First-principles data

According to HSE12s, HfOTi$_{2}$Zr in P4/mmm, tetragonal (remark: doubtful: it includes the strain energy of another functional's geometry) has a mixing energy relative to Hf$_{3}$ZrO and Ti$_{3}$ZrO in the Pm$\bar{3}$m structure of 13.02 meV per atom.